Calculated properties

crystal & symmetry & case & functional & mean separation ⟨d⟩ between hafnium and its 10 closest neighbors [Å] \\
\hline
HfZrV2Si2Ge2 & Pmm2 & 2 + 2 superlattice & DFT (PBEsol) & 2.795 \\